Within r2SCAN, the (11-20) surface plane of ordered Cd<sub>0.5</sub>Hg<sub>0.5</sub>Te in P3m1 (thickness t = 6.9 Å) is found to have an E<sub>vac</sub> − E<sub>CBM</sub> of 3.78 eV.
The (100) surface plane of Pb<sub>4</sub>SnSe<sub>5</sub> in C2/m (thickness t = 12.4 Å) was studied in r2SCAN, where its E<sub>vac</sub> − E<sub>CBM</sub> equals 3.69 eV.